Mn3PtPdNi7 (No. 47) by PBEsol+SOC → magnetization M 1.2 μ_B/atom
BaAg2CuF8 (I-4), at 15 GPa by HSE → magnetization M 0.1 μ_B/atom
Gd2Mn2O7 (No. 12) by GGA-PBEsol → magnetization M 1.8 μ_B/atom
K2ReF6 (No. 164) by PBEsol+SOC → magnetization M 0.3 μ_B/atom